DFT results

ordered W0.5Mo0.5Ge2, (110)-cut slab, thickness ~9 Å, Ti replacing the outermost Mo atoms by DFT (r2SCAN) -> work function 4.00 eV